Formula; Case; Method; Remark; Result
reactant complex of the gas-phase reaction Mo(N(CH3)2)4 + HOSiH2OSiH2OH → Mo(OSiH2OSiH2OH)(N(CH3)2)3 + HN(CH3)2; "singlet; second reactant: a molecular model of a pair of neighbouring silanols; surface modeled: silica"; PW6B95-D3(BJ)//ωB97X-D3(BJ); not checked against measurements; H_rel (298 K, separated reactants as zero) -55.4 kJ/mol
gaseous RhF5; name: rhodium pentafluoride; B2GP-PLYP-D3(BJ)//ωB97X-D3(BJ); "not checked against measurements; spin-contaminated"; E(neutral) − E(anion) at the anion's equilibrium geometry 6.24 eV
ionizing electron collision that splits a free OsBr molecule to give Br + Os⁺ + 2e; -; ωB97M-V//ωB97X-D3(BJ); "not checked against measurements; includes a large, rough spin-orbit shift"; thermochemical onset at 0 K 11.43 eV
elementary step SiH3I* → SiH3* + I* on the Si termination of C54-TiSi2(111) at 15.4 nm⁻² Si precoverage; in-plane cell area 1.36 nm²; rev-vdW-DF2; "this method missed its lab check on clean surfaces' barriers; the surface itself rearranges; the layer is metastable; the clean surface's value is doubtful"; change in transition-state energy from the clean surface, with both energies relative to the gas 0.00 eV
4H-CSi; C_Si–O_C complex, 4H polytype, +2 charge state, Si site with 4 C neighbors at 1.88–1.89 Å and C site with 4 Si neighbors at 1.88–1.90 Å; DFT-r2SCAN; such values missed their lab check; "C 1s XPS binding energy shift from the pristine host (initial-state approximation, one atom 1.4 Å away from the defect center) 4.63 eV; carbon 1s initial-state core-level shift (CLS) in binding energy with respect to the pristine crystal, for the one atom with the lower value among 2 inequivalent types 2.1 Å from the center of the defect 1.93 eV; C 1s BE(defective) − BE(pristine), initial state only, 2-atom mean for the higher-valued of 2 kinds of site at 2.1 Å from the defect centre 2.01 eV; average change in carbon 1s binding energy from its perfect-crystal value for 2 atoms 3.2 Å from the defect center (initial-state approximation) 0.93 eV; average change in carbon 1s binding energy from its perfect-crystal value for 2 atoms 3.7 Å from the defect center (initial-state approximation) 0.73 eV; average change in carbon 1s binding energy from its perfect-crystal value for 2 atoms 4.0 Å from the defect center (initial-state approximation) 0.67 eV"
wurtzite Al0.75Sc0.25N doped with 8.33% B on the cation sites; cell and ions relaxed to zero stress, single Al32Sc12B4N48 SQS cell; r²SCAN+rVV10; -; "mean net Bader charge of Al 2.49 e; mean net Bader charge of B 2.25 e; mean net Bader charge of Sc 1.88 e; mean net Bader charge of N -2.32 e"
the reactant complex of the gas-phase reaction MoOF4 + HOSiH2OSiH2OH → Mo(OSiH2OSiH2OH)(OH)F4; "singlet; second reactant: a molecular model of a pair of neighbouring silanols; surface modeled: silica"; ωB97X-D3(BJ); -; "length of the H–O bond that is cleaved in the reaction 0.97 Å; Mayer bond order (MBO) of the H–O bond cleaved during the reaction 0.90; separation of the molybdenum and oxygen atoms between which the reaction forms a bond 2.37 Å; molybdenum-oxygen bond order from Mayer analysis for the bond that the reaction forms 0.28; separation of the hydrogen and oxygen atoms between which the reaction forms a bond 4.45 Å; hydrogen-oxygen bond order from Mayer analysis for the bond that the reaction forms 0.00"
gas-phase dissociative ionization e⁻ + Ru(EtCp)(CO)2 → Ru(EtCp)(CO) + CO⁺ + 2 e⁻; -; B2GP-PLYP-D3(BJ)//ωB97X-D3(BJ); not checked against measurements; thermochemical onset at 0 K 16.51 eV